{"formula": "LaGeI", "sg": "P-3m1", "case": "(0001) facet", "xc": "r²SCAN+rVV10", "work function φ [eV]": 4.20}
{"formula": "Sc3ZrN4", "sg": "Cmmm", "xc": "r2SCAN", "remark": "100% if the elements aren't told apart", "fraction of the Wulff shape covered by the predominant {hkl} family [%]": 67}
{"formula": "In4SnO8", "sg": "C2/m", "xc": "r2SCAN", "bulk elastic modulus [GPa]": 89}
{"formula": "Sc3In2Te6", "sg": "C2/m", "xc": "r²SCAN+rVV10", "elongation of the equilibrium crystal shape": 1.04, "flatness of the Wulff construction": 1.84, "fraction of the Wulff shape covered by the predominant {hkl} family [%]": 39, "average surface energy of the equilibrium crystal shape [J/m²]": 0.38, "formation energy ΔEf for a 5 nm crystallite [eV/atom]": -0.958, "sphericity of the Wulff shape": 0.85}
{"formula": "iron disilicide", "sg": "P4/mmm", "case": "isolated Ga impurity", "xc": "r2SCAN", "dissolution energy of gallium [eV]": 0.03, "enthalpy of dissolution per Ga atom at saturation [eV]": 0.03, "V(cell with one Ga solute) − V(pristine cell) [Å^3]": 2.6, "solution enthalpy difference (at saturation minus from the element) [eV]": 0.00}
{"formula": "CaTi2Ir2", "sg": "I4/mmm", "xc": "r2SCAN", "bulk elastic modulus [GPa]": 137}
{"formula": "AgOCN", "sg": "P21/m", "xc": "HSE06", "computed band gap [eV]": 4.45}
{"formula": "Rh2Ge3", "sg": "P63/mmc", "case": "(0001) facet", "xc": "r2SCAN", "work function φ [eV]": 4.40}